Formula; Space group; Functional; Magnetic moment [μ_B/atom]
RbNa3Li12Ge4O16; I4/m; r2SCAN; 0.00